First-principles data

[r2SCAN+U] Cr16O23 (C2, #5): mass density = 5.15 g/cm³, energy above the lowest-energy combination of other phases = 44 meV per atom
[r2SCAN] TlRbO2 (I-42d, #122): mass density = 6.66 g/cm³, energy above the lowest-energy combination of other phases = 40 meV per atom, cohesive energy of the solid = 3.21 eV atom⁻¹
[PBEsol] La2FeRh4B4 (Fmmm): mass density = 8.88 g/cm³, energy above the lowest-energy combination of other phases = 24 meV per atom, DOS at E_F = 0.16 per eV per atom
[r2SCAN+rVV10] TiGaBiS5 (Pnma, #62): mass density = 4.46 g/cm³, cohesive energy of the solid = 4.14 eV atom⁻¹
[r2SCAN+U] NiMnPtO5 (Cc): mass density = 7.88 g/cm³
[r2SCAN] MnAuSi2 (P21/m): mass density = 8.43 g/cm³, energy above the lowest-energy combination of other phases = 157 meV per atom, cohesive energy of the solid = 4.04 eV atom⁻¹, DOS at E_F = 0.31 per eV per atom
[r2SCAN] ilmenite-type magnesium metastannate (R-3, #148): mass density = 5.62 g/cm³, energy above the lowest-energy combination of other phases = 9 meV per atom, cohesive energy of the solid = 5.01 eV atom⁻¹
[r2SCAN+U] Fe2O9P2 (C2/c, #15): mass density = 2.66 g/cm³, energy above the lowest-energy combination of other phases = 131 meV per atom